When the band of the scissor of SiH2 bonded to Cl and Si (one mode per cell) at the reacting site before the step SiH2Cl* → SiH* + HCl(g) (at two bonded surface atoms (Si-SiH2Cl and Si-H)) on otherwise H-covered Si(110) (1.3 nm² cell) is calculated with rev-vdW-DF2 (remark: not checked against measurements), the infrared intensity (per cell, field normal to the surface) is 4.0 km/mol.
When the band of the symmetric C-H stretch of CH3 bonded to C (one mode per cell) at the reacting site after the step O-H* + Si(nPr)Cl3 → O-Si(nPr)Cl2* + HCl on SiO₂ (amorphous, surface OH: 4.1 nm⁻²) (1.5 nm² cell) is calculated with r²SCAN+rVV10 (remark: not checked against measurements; one small patch, and a learned potential made the glass; the product may have lower forms), the infrared intensity (per cell, field normal to the surface) is 5.0 km/mol.
We ran DFT-PBEsol on the band of the rock of NH2 bonded to Hf and Si (mixed with the twist of NH2 bonded to Hf and Si; one mode per cell) at the reacting site after the step N-H* + Hf(OMe)4 → N-Hf(OMe)3* + MeOH on β-Si3N4(0001) with 6.0 NH2 and 6.0 NH per nm² (1.5 nm² cell) (remark: not checked against measurements; the product may have lower forms; less sure, as it couples to atoms that were held; rough, from few k-points) and found that its infrared intensity (per cell, summed over both in-plane directions) is 290 km/mol.